Computed values

GGA-PBE run on O8 Si2 Sn1 Ti1 (P3), P3-type order, 100% pairs of dissimilar atoms finished: configurational energy relative to the ordered P3 structure containing 25% unlike pairs = -17.98 meV atom⁻¹